We ran r²SCAN on InN2Sc (R-3m) (uniaxial strain ∥ [1-100]: +1.5%) (remark: doubtful: it includes the strain energy of another functional's geometry) and found that its energy relative to the unstrained structure is 5.635 meV atom⁻¹.

We ran r2SCAN+D3(BJ) on MoS4Ti (P-6m2) (-1.5% (0001) biaxial strain) and found that its energy relative to the unstrained structure is 7.091 meV atom⁻¹ and its average in-plane stress (tensile positive) is -3.996 GPa.

We ran PBEsol on GeO4Si (Cmmm) (+2.4% (001) biaxial strain, out-of-plane dimension fixed) and found that its energy relative to the unstrained structure is 14.49 meV atom⁻¹ and its average in-plane stress (tensile positive) is 10.92 GPa.

We ran PBEsol on CdHgS4Zn2 (P3m1) (+1.2% (0001) biaxial strain) and found that its energy relative to the unstrained structure is 1.973 meV atom⁻¹ and its average in-plane stress (tensile positive) is 1.308 GPa.

When MgO3Zn2 (Cm) (+0.75% (001) biaxial strain) is calculated with rigid-ion Morse (force field), the energy relative to the unstrained structure is 0.641 meV atom⁻¹ and the average in-plane stress (tensile positive) is 1.164 GPa.

When AlAs3Ga2 (Imm2) (+0.75% (001) biaxial strain) is calculated with PBE, the energy relative to the unstrained structure is 0.886 meV atom⁻¹ and the average in-plane stress (tensile positive) is 0.783 GPa.

When Mg3O4Zn (P-43m) (-1% (001) biaxial strain) is calculated with rigid-ion Morse (force field), the energy relative to the unstrained structure is 0.511 meV atom⁻¹ and the average in-plane stress (tensile positive) is -0.699 GPa.

We ran PBE on CHf (P63mc) (-0.5% (0001) biaxial strain) and found that its energy relative to the unstrained structure is 0.346 meV atom⁻¹ and its average in-plane stress (tensile positive) is -0.702 GPa.

When AsGaInP (Pmm2) (+1.5% (001) biaxial strain) is calculated with MACE-MPA-0+D3(BJ) (machine-learned potential), the energy relative to the unstrained structure is 2.592 meV atom⁻¹ and the average in-plane stress (tensile positive) is 1.126 GPa.

We ran PET-MAD-S 1.6 (machine-learned potential) on NbO6Sn2Ti (I4mm) (+3% (001) biaxial strain) and found that its energy relative to the unstrained structure is 7.413 meV atom⁻¹ and its average in-plane stress (tensile positive) is 3.887 GPa.

When B6Ca (Pm-3m) (+1.6% (110) biaxial strain) is calculated with r2SCAN+rVV10, the energy relative to the unstrained structure is 4.791 meV atom⁻¹ and the average in-plane stress (tensile positive) is 4.613 GPa.

When a 2D sheet of CeLaTe6 (biaxial in-plane strain ε = -1%) is calculated with PET-OMat-S (machine-learned potential), the energy relative to the unstrained structure is 2.885 meV atom⁻¹ and the mean in-plane stress (σxx + σyy)/2 (negative in compression) is -1.950 N/m.

We ran GFN1-xTB (tight binding) on rutile O2Ti (P42/mnm) (+2.4% (001) biaxial strain, out-of-plane dimension fixed) and found that its energy relative to the unstrained structure is 9.043 meV atom⁻¹ and its average in-plane stress (tensile positive) is 6.014 GPa.

When BiO4Ta (I41/amd) (uniaxial strain ∥ [001]: -3%) is calculated with PBEsol, the energy relative to the unstrained structure is 9.065 meV atom⁻¹ and the tension-positive uniaxial stress is -6.221 GPa.

When GeO4Zr (Cmmm) (uniaxial [100] strain of +3%, laterally clamped) is calculated with PBEsol, the energy relative to the unstrained structure is 12.05 meV atom⁻¹ and the tension-positive uniaxial stress is 11.61 GPa.

We ran PBEsol on C3NbTa2 (P-6m2) (uniaxial strain ∥ [0001]: -1%) (remark: doubtful: the k-mesh, or the interpolation on it, may be too coarse) and found that its energy relative to the unstrained structure is 2.214 meV atom⁻¹ and its tension-positive uniaxial stress is -6.572 GPa.

We ran SevenNet-0 (machine-learned potential) on HfO8TiZr2 (Cm) (uniaxial strain ∥ [100]: -2.4%) and found that its energy relative to the unstrained structure is 2.591 meV atom⁻¹ and its tension-positive uniaxial stress is -2.424 GPa.

We ran PBE+D3(BJ) on SeZn (P4/nmm) (+1.5% (001) biaxial strain) and found that its energy relative to the unstrained structure is 2.018 meV atom⁻¹ and its average in-plane stress (tensile positive) is 1.022 GPa.

When AlGa3N4 (Amm2) (uniaxial strain ∥ [010]: -1%) is calculated with GFN1-xTB (tight binding), the energy relative to the unstrained structure is 0.565 meV atom⁻¹ and the tension-positive uniaxial stress is -1.444 GPa.

When GeN8Si4Sn (Pm) (+0.5% (001) biaxial strain) is calculated with PBE, the energy relative to the unstrained structure is 0.599 meV atom⁻¹ and the average in-plane stress (tensile positive) is 1.697 GPa.

We ran PET-OMAD-S (machine-learned potential) on 2H-Ge (uniaxial [11-20] strain of +3%, laterally clamped) and found that its energy relative to the unstrained structure is 6.489 meV atom⁻¹ and its tension-positive uniaxial stress is 3.042 GPa.

When AlGa3O6 (Cm) (uniaxial strain ∥ [001]: -1%) is calculated with PBEsol, the energy relative to the unstrained structure is 0.794 meV atom⁻¹ and the tension-positive uniaxial stress is -2.323 GPa.

We ran PET-MAD-S 1.6 (machine-learned potential) on Mg2O5Zn3 (R3m) (-0.75% (11-20) biaxial strain) and found that its energy relative to the unstrained structure is 0.974 meV atom⁻¹ and its average in-plane stress (tensile positive) is -1.727 GPa.

When HfO4Ti (I-4m2) (+1% (110) biaxial strain) is calculated with CHGNet 0.3.0 (machine-learned potential), the energy relative to the unstrained structure is 1.205 meV atom⁻¹ and the average in-plane stress (tensile positive) is 1.526 GPa.

We ran PBE on AsF6Li (R-3) (+2% (10-10) biaxial strain) and found that its energy relative to the unstrained structure is 0.416 meV atom⁻¹ and its average in-plane stress (tensile positive) is 0.925 GPa.

We ran PBEsol on 2H-AsGa (uniaxial strain ∥ [1-100]: -1.6%) and found that its energy relative to the unstrained structure is 2.098 meV atom⁻¹ and its tension-positive uniaxial stress is -1.790 GPa.

When As3Cu8Sb (Amm2) (-0.5% (010) biaxial strain) is calculated with PET-OMAD-S (machine-learned potential), the energy relative to the unstrained structure is 0.356 meV atom⁻¹ and the average in-plane stress (tensile positive) is -0.840 GPa.

We ran PET-MAD-S 1.6 (machine-learned potential) on HfO4Zr (Pc) (-1.5% (001) biaxial strain, out-of-plane dimension fixed) and found that its energy relative to the unstrained structure is 8.888 meV atom⁻¹ and its average in-plane stress (tensile positive) is -8.777 GPa.

When MoSe2Te2W (P-6m2) (+2.4% (0001) biaxial strain) is calculated with PBE+D3(BJ), the energy relative to the unstrained structure is 14.06 meV atom⁻¹ and the average in-plane stress (tensile positive) is 4.282 GPa.

When alpha-Si3N4 (P31c) (+1% biaxial strain in the (0001) plane) is calculated with GFN1-xTB (tight binding), the energy relative to the unstrained structure is 2.475 meV atom⁻¹ and the average in-plane stress (tensile positive) is 3.476 GPa.

When FeMnPt2 (I-4m2) (uniaxial strain ∥ [001]: -0.5%) is calculated with MACE-MPA-0 (machine-learned potential), the energy relative to the unstrained structure is 0.184 meV atom⁻¹ and the tension-positive uniaxial stress is -0.823 GPa.

When alpha-quartz SiO2 (P3221) (+2% biaxial strain in the (0001) plane, other dimensions held) is calculated with Vashishta (force field), the energy relative to the unstrained structure is 2.652 meV atom⁻¹ and the average in-plane stress (tensile positive) is 1.628 GPa.